Computed values

Crystal	Symmetry	System	Functional	Remark	Result
2H-MoS2 (P63/mmc) with Cl on 2.08% of the S sites (7.7×10²⁰ cm⁻³)	-	bulk layered crystal, periodic array of neutral dopants, at the undoped r2SCAN+rVV10 lattice, site symmetry m, no spin-orbit coupling	r2SCAN on r2SCAN+rVV10 geometries	not checked against measurements; another form is close in energy, and other methods may prefer it	conduction valley energy at K relative to the CB edge, undoped host 0.064 eV; doping-induced change in the K conduction-valley energy relative to the CBM 0.067 eV
hydroxylated α-Al2O3(0001), with 15.3 bridging OH per nm²	-	Cl atom (in CH3AlClO3; bonded to Al; accepting 2 H bonds from O) of the adsorbed product of the step O-AlMeCl* + O3 → O-AlCl(CH2-OOOH)* (earlier: AlMe2Cl monomer binds at O-H and loses Me as CH4), coverage 0.73 per nm²	r2SCAN+rVV10	the product may have lower forms	d_Cl-Al 2.46 angstrom; shortest H-bond length H···A (accepted from O) 2.06 angstrom; height above the topmost non-hydrogen atom of the adsorbate-free surface 2.6 angstrom
Ge(100)-(2×1):Cl (one Cl per dimer atom) with 6.3 O per nm² adsorbed	-	removal of one surface atom as GeO(g), surface unit cell of 1.28 nm²	HSE06//r2SCAN+rVV10	not checked against measurements; a rebuilt layer, which a real surface needn't reach; an upper bound	lowest-energy removal cost among the sites examined, any ligands taken off the surface 1.97 eV
hexagonal BN	-	C at the N position, total spin moment of 0 μB in the +1 charge state and 1 μB in the 0 charge state	HSE06 + one-dimensional multiphonon theory	such values missed their lab check badly, and real capture can be far faster	direct multiphonon-emission cross section for valence-band hole capture at 300 K, q = 0 1.6e-15 cm²; direct multiphonon-emission cross section for valence-band hole capture at 150 K, q = 0 2.4e-15 cm²; direct multiphonon-emission cross section for valence-band hole capture at 450 K, q = 0 1.2e-15 cm²; direct multiphonon rate coefficient for hole capture at T = 300 K into the defect with initial charge q = 0 1.2e-08 cm³/s; activation energy of the hole capture cross section near 300 K for charge state 0 -0.02 eV
P diffusion in bulk hcp Ru	-	-	r²SCAN	this method missed its lab check	activation energy for diffusion (including any defect formation energy) 3.62 eV
α-cristobalite SiO2(101) with 4.9 single silanols per nm²	-	band of the O-H stretch of weakly hydrogen-bonded OH bonded to Si (the lower in wavenumber of 2 such; 2 modes per cell) at the reacting site before the step O-H* + SiMe3Cl → O-SiMe2Cl* + CH4, 1.6 nm² cell	r2SCAN+rVV10	-	mean length of the bonds involved in the stretch 0.968 angstrom; longitudinal Cartesian force constant between the bonded atoms 47.1 eV/Å²; H···O H-bond distance 2.30 angstrom
initially bare anatase TiO2(101) surface at an adsorbed HCl coverage of 7.8 nm⁻²	-	surface unit cell of 1.16 nm²	r2SCAN+rVV10	a rebuilt layer, which a real surface needn't reach	initial mean bond distance to back-bonded O neighbors, intact bonds, for surface Ti that takes up 1 added Cl 1.927 angstrom
N on Si's site with added H near the interface of pseudomorphic Si0.75Ge0.25 on Si(001)	-	within Si0.75Ge0.25, 0.3 Å from interface no. 1	HISS	one site in one model; the passivant doesn't stay bonded at the defect; not checked against measurements	E_pass (vs. H2 molecules, EF at Si0.75Ge0.25 midgap, exothermic if negative) -0.44 eV
B2 Zr1	P6/mmm	K solute, chemical potentials bounded by the elemental phases or spontaneous vacancy formation, competing compounds not considered	RPBE on r2SCAN geometries	the same calculation in r2SCAN missed its lab check; may not be converged with the cell's size; this route is in doubt	Zr-rich equilibrium activation enthalpy of diffusion via V_Zr, with its most stable site as the zero of energy 10.19 eV; activation energy for Zr-vacancy-mediated diffusion at equilibrium under B-rich conditions, referenced to the most stable site 7.20 eV
Si-O scission of Si(CH2NH2)(OH)2-OSiH3 by H2O aided by H3PO4 in water, modelling a low-k film or a silane-derived monolayer	-	3 additional explicit water molecules, 1 M etchant, associative mechanism	ωB97M-V/SMD//B3LYP-D4	this method missed its lab check	relative free energy of the product complex (PC) at 25 °C, with the sum of the isolated reactants set to zero -11.7 kJ mol⁻¹
dissociation step Mo(CO)6(ad) → Mo(CO)5(ad) + CO(ad) on Mo(110) precovered with 9.1 × 10¹⁴ CO/cm²	-	1.75 nm² surface supercell	harmonic transition-state theory on r2SCAN+rVV10//rev-vdW-DF2	the same calculation in rev-vdW-DF2 missed its lab check on clean surfaces' barriers; any barrier to entering the layer is left out; may be too fast, as any rise to the separated fragments isn't counted	decadic logarithm of the reactive sticking coefficient at 300 °C in the absence of blocking by the layer 0.0
amorphous In-Ga oxide (In:Ga = 1:1)	-	O atom (bonded to 2 In and 1 Ga; 3.32 Å from the defect) at an O vacancy with one H 3.7 Å away (charge -1; as H on metal; the missing O was bonded to 1 In and 2 Ga; the metals nearest to the vacant site are In at 1.5 Å, In at 2.0 Å, In at 2.4 Å, In at 3.3 Å and Ga at 3.3 Å)	HSE06 on r2SCAN geometries	such values missed their lab check; a learned potential made the glass; it may ionize in a larger cell; metals trap two of the electrons, and in HSE06 such forms are almost never as stable as charge +1	¹⁷O QCC (C_Q) 5.92 MHz
wurtzite AlN	P63mc	Ca on Al's site next to interstitial H, net spin 0 μB at charge 0 and 1 μB at charge -1, in a metastable form at charge -1	DD-r2SCAN	one charge is never the lowest (negative U); one vibration describes it poorly; such values missed their lab check	Huang–Rhys factor on the q = 0 potential energy surface, starting from the q = -1 structure 24; effective phonon energy ħΩ in charge state 0, along the 0/-1 configuration coordinate 161 meV; effective phonon energy ħΩ in charge state -1, along the 0/-1 configuration coordinate 76 meV; PL band width W(0 K) for hole capture by the -1 state 1.08 eV
amorphous In-Ga mixed oxide with a molar In-to-Ga ratio of 1:2	-	Ga atom (bonded to 5 O; 3.36 Å from the defect) at an O vacancy (charge +2; the missing O was bonded to 2 In and 1 Ga; nearest metals Ga at 2.0 Å, In at 2.1 Å, In at 2.5 Å, In at 3.0 Å and In at 3.2 Å)	r²SCAN	such values missed their lab check; a learned potential made the glass	quadrupole interaction constant C_Q of the ⁷¹Ga nucleus 25.2 MHz; η (EFG) 0.38
O1 Zn1	-	Tc at the Zn position, charge +1, spin 2, about Cs symmetry, nucleus: Tc with 5 O at 2.05 to 2.19 Å, part of the defect and with the most spin	r2SCAN on HSE06 geometries	not checked against measurements	quadrupole coupling constant CQ of ⁹⁹Tc -21.4 MHz
Ru_Al substitutional defect at the θ-CuAl2 (211) twin interface	-	number of solute atoms per unit GB area = 2.71 nm⁻²	r²SCAN	may include another fault beside the boundary	nearest-neighbor Ru-Al distance (shortest) 2.49 angstrom; nearest-neighbor Ru-Cu distance (shortest) 2.75 angstrom; Q_Bader of solute Ru -2.49 e; expansion normal to the boundary relative to the clean boundary -0.04 angstrom
two-layer SnSSe on SnS2 heterostructure in the AbC BaC stacking, with S-Sn-Se sequence from the bottom in the top layer	-	sites labeled bottom to top, uppercase for anions and lowercase for cations, strained to the same lattice parameter	HSE06 on r2SCAN+rVV10 geometries	not checked against measurements	E_VBM(Γ) − E_vac (top side) -6.447 eV; proportion of the valence-band-edge state localised in layer 1 from the bottom 0.00 %; proportion of the valence-band-edge state localised in layer 2 from the bottom 100 %; conduction band edge at M with respect to the vacuum level above the slab -4.825 eV; layer-resolved CBM weight (layer 1, numbered bottom to top) 28 %; layer-resolved CBM weight (layer 2, numbered bottom to top) 72 %
otherwise hydrogen-terminated Ge(001) 2x1 surface	-	reaction Si3H8(g) → Si2H5* + SiH3* (dissociative adsorption; Si2H5 goes to the Ge atom and SiH3 to the Sn atom) at the two atoms of one dimer (bare Ge and bare Sn), surface cell area 2.56 nm²	rev-vdW-DF2//r2SCAN+rVV10	not checked against measurements; one fragment hasn't reached its own site; other bonds change too	reaction energy from separated reactants to product -0.34 eV
nonpolar orthorhombic Pbcn polymorph of Hf0.75Zr0.25O2 at an Gd cation fraction of 6.25% and a compensating O-vacancy site fraction of 1.56%	-	cell and ions relaxed to zero stress, single Hf23Zr7Gd2O63 SQS cell	r2SCAN+rVV10	-	effective CN of O 2.9; average bond length lav of O 2.087 angstrom
Mo1 P1(10-10) surface	P-6m2	WC-type structure, 16.8 Å slab relaxed in a 1×1 surface cell, cleaved between planes 1.87 Å apart, P-terminated on one side and Mo-terminated on the other, on the Mo-terminated face, for the Mo atom 0.92 Å below the topmost atom	r²SCAN	r2SCAN probably overstates the clean faces' magnetism	out-of-plane displacement Δz from the bulk site (positive outward) -0.98 angstrom; lateral displacement relative to the bulk-terminated position 1.59 angstrom; Bader charge 0.70 e; shortest Mo-P interatomic distance 2.447 angstrom; local magnetic moment 0.22 μ_B
amorphous InGaZnO4 (cooled at 270 K/ps)	-	In atom (neighbours O at 2.03, 2.11, 2.14, 2.20 and 2.22 Å; nearest metal In at 3.19 Å; 4.32 Å from the defect) at an O vacancy with one H 3.0 Å away (charge 0; as H on metal; the missing O was bonded to 1 In, 1 Ga and 1 Zn; the metals nearest to the vacant site are Zn at 1.7 Å, In at 2.1 Å, Ga at 2.5 Å, Zn at 3.2 Å and Zn at 3.5 Å)	HSE06 on r2SCAN geometries	not checked against measurements; a learned potential made the glass; this method's Ga and In couplings were 30 to 70% too small in two measured radicals; the isotropic part lacks core polarization; this form is never the stable one in HSE06	isotropic hyperfine constant A_iso of ¹¹⁵In 51.4 MHz; A_min(¹¹⁵In) (hyperfine principal value of smallest magnitude) 49.8 MHz; ¹¹⁵In hyperfine coupling tensor principal component (intermediate in magnitude) 50.1 MHz; principal hyperfine parameter Aii of ¹¹⁵In (largest in magnitude) 54.4 MHz
Ba1 O3 Zr1(110) surface	Pm-3m	cubic perovskite, 17.8 Å slab, stepped surface, 5.95 × 8.41 Å surface cell, O atom 2.30 Å below the outermost atom	r²SCAN	-	Bader charge -1.42 e; shortest O-Zr interatomic distance 2.094 angstrom
Co_6 cluster on the bare (0001) surface of hexagonal La2O3	-	lowest-lying isomer found, unreacted with the support	HSE06+D3(BJ)//r2SCAN+rVV10	the same calculation in r2SCAN+rVV10 missed its lab check	Eb = [n E_adatom/slab − E_cluster/slab − (n − 1) E_slab]/n 1.01 eV; binding energy per atom relative to free atoms (positive = bound) 2.38 eV; E_4 + E_2 − EN (adsorbed clusters, N the total number of atoms) 1.77 eV
unfunctionalized MgO(100)	-	ordered monolayer of the sulfonic acid C8H18O3S (R-SO3H → RSO3* + H*, R = octyl, H* on a surface anion), molecular coverage 3.79 nm⁻², 1 per periodic cell	rev-vdW-DF2	this kind of calculation missed its lab check; such changes were mostly too negative	WF shift vs. uncoated substrate (flat-band vacuum-level step) 0.81 eV